* glassy LaAlO3, one Kr atom, at one cell's bottleneck, in a ring of 1 Al, 4 La and 5 O atoms, centred 1.32 Å from the nearest atom of the undisturbed glass, closest contact Kr to O 2.73 Å, at the transition state: r²SCAN+rVV10 (remark: a learned potential made the glass; bonds of the glass change; a lower path may be missing) q_Bader(Kr) 0.00 e, maximum host-atom displacement 1.72 Å, deformation energy of the glass 3.90 eV